DFT results

Ga2O3 [P63/mmc] | DFT (PBEsol) | relative energy vs. the C2/m polymorph 68.41 meV atom⁻¹